Computed values

When the rearranged defect that replaces one Al with O in Al3Ni [#62] is calculated with PBEsol + defect scattering theory (remark: not checked against measurements), the isotropic average of the dilute-limit defect resistivity per at.% is 47.5 μΩ cm per at.%.